First-principles data

Compound & Symmetry & Functional & Result \\
\hline
Fe1 Li4 Mn1 O6 & C2, #5 & r2SCAN+U shifted to the HSE06 gap & direct absorption at 589 nm 11 per μm \\
ScNi2Pt & P4/mmm & r2SCAN with spin–orbit coupling & orbital moments (spins along a, Ni) 0.013 μB \\